First-principles data

According to DFT-r2SCAN, the neutral B_Ni defect (12-fold site) in trigonal BNi6Si2 in P31m (supercell of 27 atoms) has an average DOS within approximately ±0.4 eV of the Fermi level of 0.303 states/eV per atom.